We ran HSE06, on the structure from r2SCAN+rVV10, of the electrons alone, at long wavelengths on RbErCdCl6 in P312, No. 149 and found that its birefringence in HSE06 is 0.088 and its refractive index in HSE06 is 1.565.

When ZnBeTe2 in R3m, No. 160 (temperature: 300) is calculated with Boltzmann equation in PET-MAD, on a structure that the potential relaxed and DFT didn't, the share of the lattice thermal conductivity that is tunnelling between modes at 300 K by the Boltzmann equation in a learned potential is 0.00 %, the share of the heat-carrying phonons' scattering that is by four-phonon collisions at 300 K by the Boltzmann equation in a learned potential is 13.0 %, the free path beyond which half of the heat is carried at 300 K by the Boltzmann equation in a learned potential is 249.7 nm, the lattice thermal conductivity along a at 300 K by the Boltzmann equation in a learned potential is 24.21 W/(m K), the lattice thermal conductivity along b at 300 K by the Boltzmann equation in a learned potential is 24.21 W/(m K) and the lattice thermal conductivity along c at 300 K by the Boltzmann equation in a learned potential is 21.98 W/(m K).

We ran r2SCAN+rVV10 on a (111)-oriented Sc2GaAl5 surface in P4/mmm, No. 123 and found that its surface energy is 1.61 J/m².

When NaMgGeTe3 in P-31m, No. 162 is calculated with Meep, on r2SCAN with the gap of HSE06, the wire-grid extinction ratio at 248 nm is 50.8 dB and the wire-grid transmittance at 248 nm is 40 %.